Within PBEsol, Pt4Ag3 [I4/mmm] is found to have a softest optical mode frequency at q = 0 (negative if unstable) of 38.60 cm-1.
SrSi2-type barium disilicide (+2% biaxial strain in the (111) plane) was studied in SG4, where its softest optical mode frequency at q = 0 (negative if unstable) equals 53.17 cm-1.
tetragonal Mo2RuAg [P4mm, tetragonal] was studied in PBEsol, where its softest optical mode frequency at q = 0 (negative if unstable) equals 89.52 cm-1.
PtSi2 [Pnnm] was studied in optB88-vdW, where its softest optical mode frequency at q = 0 (negative if unstable) equals 91.84 cm-1.
Within HSE06, tetragonal MnOsAl [P4/nmm, tetragonal] (-1% uniaxial strain along [100]) is found to have a softest optical mode frequency at q = 0 (negative if unstable) of 126.6 cm-1.
Within PET-OMAD-S (machine-learned potential), infinite-layer SrCuO2 [P4/mmm, tetragonal] is found to have a softest optical mode frequency at q = 0 (negative if unstable) of 142.3 cm-1.
Within HSE06, triclinic CdZnSi2SbP3 [P1, triclinic] (at 6 GPa) is found to have a softest optical mode frequency at q = 0 (negative if unstable) of 63.72 cm-1.
alpha-tin monosulfide [Pnma, orthorhombic] (-0.75% uniaxial strain along [010]) was studied in HSE06, where its softest optical mode frequency at q = 0 (negative if unstable) equals 38.14 cm-1.